[DFT-r2SCAN] KMgLaMoO6 (No. 216): mean atomic volume = 12.2 Å³ per atom